First-principles data

With r2SCAN+rVV10, we obtain for P-3m1 SrMg2As2(0001) covered by Fm-3m calcium telluride (100) an ideal work of separation of 0.498 J/m2, a minimum distance across the interface d_min of 2.92 Å and an interfacial dipole energy of -0.0336 eV.
With r2SCAN+rVV10 with HSE06 band edges, we obtain for P42/mnm tin dioxide (110) deposited on P63mc cadmium sulfide (10-10) a valence band offset E_v(SnO2) − E_v(CdS) of -1.53 eV and a conduction band offset E_c(SnO2) − E_c(CdS) of -0.867 eV.
With r2SCAN with hybrid band edges, we obtain for the amorphous Al0.5Si0.5N1.17/4H-SiC interface (remark: a learned potential made the glass; this method failed a lab check: barrier for electrons) a conduction band offset (Al0.5Si0.5N1.17 relative to 4H-SiC) of 1.14 eV.
Calculations on Fd-3m silicon(100) covered by P63mc beryllium oxide (10-10) with r2SCAN+rVV10 yield a minimum distance across the interface d_min of 1.84 Å and an interfacial dipole energy of -1.41 eV.
With r2SCAN+rVV10, we obtain for Pnma BaSi2O5(100) on F-43m AlP(111)A an ideal work of separation of 0.671 J/m2, a minimum distance across the interface d_min of 1.86 Å and an interfacial dipole energy of -2.99 eV.
With r2SCAN+rVV10, we obtain for R-3 barium hexafluorostannate (11-20) covered by Pnma diniobium carbide (201) (remark: this method failed a lab check: work of separation) an ideal work of separation of 1.88 J/m2.
Calculations on yttrium(0001) bonded to yttrium fluoride (010) with r2SCAN+rVV10 yield an interface spacing of 2.00 Å.
With r2SCAN+rVV10, we obtain for P42/mnm zinc fluoride (110) covered by P42/mnm tin dioxide (110) an ideal work of separation of 2.17 J/m2, a minimum distance across the interface d_min of 1.95 Å and an interfacial dipole energy of 0.0800 eV.
Calculations on Fm-3m platinum(100) deposited on I-4 zinc aluminum telluride (100) with r2SCAN+rVV10 with HSE06 band edges (remark: this method failed a lab check: a barrier's change between two metals on one substrate) yield a barrier height Φ_Bn of 1.56 eV and a barrier height Φ_Bp of 0.640 eV.
With r2SCAN+rVV10 with HSE06 band edges, we obtain for iron(110) bonded to lithium tantalate (10−10) a barrier height Φ_Bn of 1.11 eV.
With r2SCAN+rVV10, we obtain for Pbam Bi2Al4O9(100) covered by Fm-3m sodium bromide (100), lattice match 2 an ideal work of separation of 0.119 J/m2, a minimum distance across the interface d_min of 3.30 Å and an interfacial dipole energy of -0.270 eV.
Calculations on P42/mnm cobalt(II) fluoride (110) covered by P42/mnm manganese(II) fluoride (110) with r2SCAN+rVV10 yield an ideal work of separation of 1.56 J/m2, a minimum distance across the interface d_min of 2.00 Å and an interfacial dipole energy of -0.0174 eV.
Calculations on ordered Hg0.5Cd0.5S (space group Pna21, no. 33) (carriers: electrons) with HSE06 with spin-orbit coupling where it matters, at 300 K yield a HSE06 electron DOS mass of 0.12 m_e.
Calculations on In0.125Al0.375Ga0.5As/InP on In0.5Ga0.5As(001) with HSE06 + spin-orbit coupling yield a conduction band offset E_c(InP) − E_c(In0.125Al0.375Ga0.5As) of -0.242 eV, a valence band offset E_v(In0.125Al0.375Ga0.5As) − E_v(InP) of 0.372 eV, a calculated bandgap of In0.125Al0.375Ga0.5As of 1.26 eV and a calculated bandgap of InP of 1.39 eV.
With r2SCAN+rVV10, we obtain for R3m zirconium dichloride (0001) covered by P-3m1 palladium ditelluride (0001) a minimum distance across the interface d_min of 3.57 Å and an interfacial dipole energy of 0.720 eV.
Calculations on Im-3m chromium(110) deposited on Fd-3m magnesium aluminate (110) with r2SCAN+rVV10 with HSE06 band edges (remark: this method failed a lab check: a barrier's change between two metals on one substrate) yield a barrier height Φ_Bn of 3.06 eV and a barrier height Φ_Bp of 4.21 eV.